DFT results

We ran HSE06 on r2SCAN geometries on BN in the cubic F-43m structure with 6.25% of the B atoms replaced by Zn (5.3×10²¹ cm⁻³) (periodic array of neutral dopants, at the undoped r2SCAN lattice, no spin-orbit coupling) (remark: not checked against measurements; its carriers are neither clearly free nor bound; the valence band edge is ill-defined) and found that its valence band edge shift due to doping (lowest split component) is -1.023 eV, its spectral weight carried by the lowest component of the split valence band maximum is 29 %, its doping shift ΔE_v of the second-lowest-energy component of the split VB edge is 0.671 eV and its spectral weight of the second-lowest VBM-derived level is 62 %.

We ran rev-vdW-DF2 on SnSSe (S-Sn-Se upward) stacked on GaSe in the AbbA BcA configuration (sites lettered from the bottom, anions in capitals, strained to a common lattice) (remark: not checked against measurements) and found that its change in electrostatic potential from the bottom vacuum to the top vacuum is 136.7 mV, its in-plane rigid-layer mode frequency is 16.4 cm⁻¹ and its interlayer breathing mode frequency in the rigid-layer approximation is 27.8 cm⁻¹.

We ran TASK on O vacancy near the amorphous HfO2/amorphous In2O3 interface (5.0 Å into the amorphous In2O3 from interface 1, at a site bonded to 4 In) (remark: one site in one model; shallow levels aren't counted; the defect moves or rebonds away from this site; a lower structure may be missing) and found that its most stable charge state over the full E_F range of the a-In2O3 bandgap is 2 e.

We ran r2SCAN+rVV10 on antipolar orthorhombic (Pbca) HfO2 with Ba on 3.12% of the cation sites and W on 3.12% of the cation sites (stress-free, one quasi-random Hf30BaWO64 cell) (remark: not checked against measurements) and found that its calculated energy gap (counting any defect levels) is 2.39 eV.

When a suspended (110)-oriented film, 0.63 nm in thickness, of TaC (Fm-3m, no. 225) (4 atomic layers, 300 K, current along [001]) is calculated with PBEsol on rescaled r2SCAN geometries (remark: not checked against measurements), the ballistic conductance per unit width for a Fermi level shift of -0.2 eV is 5.49 G₀/nm, the ballistic conductance per unit width for a Fermi level shift of -0.1 eV is 5.46 G₀/nm, the ballistic conductance per unit width for a Fermi level shift of +0.1 eV is 5.35 G₀/nm and the ballistic conductance per unit width for a Fermi level shift of +0.2 eV is 5.17 G₀/nm.

We ran DD-PBE0 on HSE06 geometries on a hafnium dopant on an aluminum site paired with a scandium dopant on an aluminum site in AlN (charge 0, spin 1/2, about C1 symmetry, nucleus: Al with 4 N at 1.86 to 1.92 Å, 3.05 Å from the atom with the most spin) and found that its aluminum-27 nuclear quadrupole coupling eQV_zz/h is 3.31 MHz and its local spin population from Voronoi analysis is 0.087 electrons.

When indium on a lattice site paired with the oxygen interstitial in Si (net spin 1 μB at charge 0 and 0 μB at charge -1) is calculated with HISS (remark: the pair isn't bound at some charges; one vibration describes it poorly; such values missed their lab check), the Huang–Rhys factor in charge state 0, starting from the geometry of charge state -1 is 15, the effective mode energy in charge state 0, one-dimensional 0/-1 configuration coordinate is 23 meV, the Huang–Rhys factor in charge state -1, starting from the geometry of charge state 0 is 16, the effective mode energy in charge state -1, one-dimensional 0/-1 configuration coordinate is 26 meV, the emission FWHM at 0 K for electron capture in charge state 0 is 0.11 eV and the emission FWHM at 0 K for hole capture in charge state -1 is 0.11 eV.

We ran HSE06-D3//r2SCAN+rVV10 on SiI4 adsorbate on a bare m-HfO2(-111) slab (coverage 0.76 per nm², intact) (remark: not checked against measurements; at best metastable, as a reacted form is lower in r2SCAN+rVV10) and found that its adsorbate binding energy E_b (more negative = stronger binding) is -1.49 eV.

When gaseous CuF(hfac) (name: fluoro(hexafluoroacetylacetonato)copper) is calculated with B2GP-PLYP-D3(BJ)//ωB97X-D3(BJ) (remark: not checked against measurements), the IP_vert is 10.74 eV and the electron affinity (adiabatic) is 3.70 eV.

When an O atom (in C12H10Co2O6; bonded to C, and to 2 Mo of the surface) of reacted dicobalt hexacarbonyl tert-butylacetylene (rearranged) on Mo(110)-(2×1) with 0.5 ML of O in threefold hollow sites (coverage 0.55 per nm²) is calculated with PBEsol ΔSCF on r2SCAN+rVV10 geometries (remark: its lab check passed, but had no case like this; other products may be lower), the O 1s core-level binding energy (CLBE, Fermi-level reference, aligned to one measured peak) is 531.73 eV.

When the neutral complex [Mn(H2PO4)2(H2O)4] in water (octahedral, sextet, ligand bound by 2 phosphoryl O, protonated at phosphoryl O ×4; ligand, in any protonation state: phosphate) is calculated with ωB97M-V/SMD//B3LYP-D4 with no outer waters, the smallest Wiberg bond order of the Mn–O–P bonds to the ligand is 0.17, the greatest Mn–phosphoryl O bond order (Wiberg) to the ligand is 0.19, the Mn–O_w Wiberg bond index (min) is 0.14 and the maximum Mn–OH₂ Wiberg bond index is 0.15.

When a suspended (111)-oriented film, 0.71 nm in thickness, of Al3Sc (Pm-3m, no. 221) (3 atomic layers, with 3.5 N atoms/nm² adsorbed in an ordered layer on the top face, 300 K, current along [10-1]) is calculated with PBEsol on rescaled r2SCAN geometries (remark: not checked against measurements; for the clean film: very sensitive to the Fermi level), the fraction of the adsorbate-free film's ballistic conductance along the same lattice direction is 1.51.